According to SevenNet-l3i5 (machine-learned potential), ScAsS3Se (space group P1) has an enthalpy of formation of -0.64 eV/atom.
According to GFN1-xTB (tight binding), AlGa2PAs2 (space group I-4m2) (biaxial ε∥ = +1.6%, (001) plane) has a cell volume per atom of 23.0 Å³ per atom.